First-principles data

LAK run on Zr3Si2GeN8 (Cm, no. 8), at p = 10 GPa finished: hole eff. mass (directional harmonic avg.) = 0.833 mₑ
AM05 run on WCrN2 (Pmm2, no. 25) finished: density of states N(E) averaged over approximately EF ± 0.2 eV = 0.632 states/eV per atom, Fermi-surface average of vF = 3.314 10⁵ m/s
r²SCAN run on AlZr4 (I4/mmm, no. 139) finished: formation energy per atom = -0.16 eV/atom
Tersoff (force field) run on hexagonal-diamond Ge (P6_3/mmc, no. 194), +4.5% biaxial strain parallel to (11-20), zero out-of-plane strain finished: elastic strain energy = 49.04 meV atom⁻¹, ⟨σ∥⟩ (tension positive) = 6.959 GPa
HSE run on MnFe4Co2Pd (I4/mmm) finished: formation energy per atom = -0.18 eV/atom
PET-OMAD-S (machine-learned potential) run on TaSnSi6C4Ge4 (Amm2) finished: V/N = 15.7 A^3/atom
HSE06+D3 run on IBr3 (P-1) finished: V/N = 38.6 A^3/atom
MS0 run on In2AgAuNi (P3m1, no. 156), uniaxial ε_[11-20] = -3%, ε⊥ = 0 finished: density of states N(E) averaged over approximately EF ± 0.2 eV = 0.457 states/eV per atom
PET-MAD-S 1.6 (machine-learned potential) run on Nb5Ta2 (I4/mmm, no. 139), (001) biaxial strain, ε = +1% finished: elastic strain energy = 1.214 meV atom⁻¹, ⟨σ∥⟩ (tension positive) = 1.069 GPa
EAM (force field) run on TaWCo4 (P-3m1) finished: lowest zone-center optical phonon frequency (negative if imaginary) = 56.68 1/cm
GGA-PBEsol run on Pd3Si4 (C2/m, no. 12), (100) biaxial strain, ε = +3% finished: V/N = 15.9 A^3/atom
GGA-PBEsol run on AgAuZnSiS4 (I-4), +2% biaxial strain in the (001) plane, other dimensions held (remark: doubtful) finished: hole eff. mass (directional harmonic avg.) = 0.320 mₑ
HSE run on Sc5SeS4 (Immm, no. 71), [100] axis strained uniaxially by -1% finished: theoretical VBM–CBM gap = 0.00 eV
r²SCAN+D3(BJ) run on V2ZrHfSe8 (P2/m, no. 10), at p = 2 GPa finished: density of states N(E) averaged over approximately EF ± 0.4 eV = 0.389 states/eV per atom, spin polarisation in the vicinity of the Fermi level = 65.93 %, maximum site-projected spin moment = 1.449 Bohr magnetons
GGA-PBEsol run on KCsTeF6 (P312, no. 149), strained +3.6% in shear between [0001] and [11-20] finished: median photon energy hν for optical transitions = 8.439 eV, elastic strain energy = 0.707 meV atom⁻¹, tangential stress = 0.261 GPa
HSE run on W2MoSiC4 (P3m1), P3m1 order with 30% unlike pairs finished: theoretical VBM–CBM gap = 0.00 eV